Ga$_3$AlAs$_4$ in Cm, No. 8, +1% biaxial strain in the (001) plane, other dimensions held by MACE-MPA-0 (machine-learned potential) => strain energy E$_s$ 2.274 meV atom⁻¹, mean in-plane normal stress in the tension-positive convention 1.500 GPa